Computed values

NSF<sub>3</sub> (P6<sub>3</sub>mc) by the Bethe-Salpeter equation for an X-ray absorption spectrum (on r2SCAN's bands) => BSE absorption cross-section at the first F K-edge peak 3.074 Mb